rev-vdW-DF2//r2SCAN+rVV10 gives the ligand transfer F* + In(CH3)3 → CH3* + InF(CH3)2, which hands CH3 to a top Al atom (originally bonded to 4 F and 2 O) on non-crystalline AlOF (lateral cell area of 1.39 nm²) (remark: r2SCAN+rVV10 missed its lab check on barriers; a lower path may exist; no saddle was found; one site of one small amorphous model; the barrier may be largely the molecule's release from another site; the starting site has a lower form) an activation barrier (from the adsorbed state) of 2.27 eV.

rev-vdW-DF2//r2SCAN+rVV10 predicts that the etch step (*Ge)2Ge(OH)2 + H2O(g) → (*Ge)Ge(OH)3 + *GeH (H2O breaking the Ge-Ge back bond; once the site has reacted with 1 H2O) on H-terminated Ge(111) (one H per surface Ge atom) (periodic slab with a lateral area of 1.25 nm²) (remark: r2SCAN+rVV10 missed its lab check on barriers) has an activation barrier (from the adsorbed state) of 1.54 eV, a transition-state energy (relative to the separated reactants) of 1.07 eV and a reverse barrier of 0.77 eV.

r2SCAN+rVV10 gives the reaction H2O(g) → OH* + H* (dissociative adsorption; OH goes to the Ga atom and H to the P atom) at the two atoms of one dimer (bare Ga and bare P) on clean GaP(001)-(2×4) mixed-dimer reconstruction (periodic cell with a 2.36 nm² cross section) (remark: this method missed its lab check on barriers) an activation barrier (from the adsorbed state) of 0.71 eV, a transition-state energy (relative to the separated reactants) of 0.09 eV and a reverse barrier of 0.92 eV.

RPBE//r2SCAN+rVV10 gives the etch step (*O)3SiF + HF(g) → (*O)2SiF2 + *OH (HF breaking the Si-O back bond) on α-cristobalite SiO₂(101) with 4.9 NH₂ per 100 Å² (periodic slab with a lateral area of 1.63 nm²) (remark: r2SCAN+rVV10 missed its lab check on barriers; the surface is metastable, as it has a lower form) an activation barrier (from the adsorbed state) of 1.59 eV, a transition-state energy (relative to the separated reactants) of 1.16 eV and a reverse barrier of 0.65 eV.